Calculated properties

With r2SCAN meta-GGA, we obtain for Ti3Pt4As4 (P-43m) a formation energy from the elements of -0.81 eV atom⁻¹.
With r2SCAN meta-GGA, we obtain for rhombohedral intermetallic Y2FeIr3 (R-3m, no. 166) a formation energy from the elements of -0.77 eV atom⁻¹.
Calculations on orthorhombic copper vanadium oxide CuV2O6 (Cmmm, no. 65) with r2SCAN meta-GGA yield a formation energy from the elements of -2.07 eV atom⁻¹.
Calculations on tetragonal BeBS2 (I-42m, no. 121) with r2SCAN+rVV10 yield a formation energy from the elements of -0.62 eV atom⁻¹.